Computed values

monoclinic ZrO2 (space group P21/c), Ba on Zr's site, charge -1, spin 1/2, about C1 symmetry, nucleus: Zr with 7 O at 2.02 to 2.35 Å, 2.14 Å from the atom with the most spin; r²SCAN on HSE06 geometries (remark: this charge is never the stable one; the isotropic part is numerically unsure by about 3 MHz; the isotropic part lacks core polarization; in a test radical the isotropic part was over 25% off the all-electron value); isotropic ⁹¹Zr hyperfine coupling a: 1.51 MHz
HfZrO4 (space group Pc), W on Hf's site, polar orthorhombic phase, Hf and Zr in alternate (001) planes, charge +1, spin 1/2, about C1 symmetry, nucleus: Zr with 7 O at 2.02 to 2.27 Å, 3.42 Å from the atom with the most spin; HSE06 (remark: hardly checked against measurements for such a metal; the isotropic part is numerically unsure by about 3 MHz; the isotropic part lacks core polarization); isotropic ⁹¹Zr hyperfine coupling a: -6.96 MHz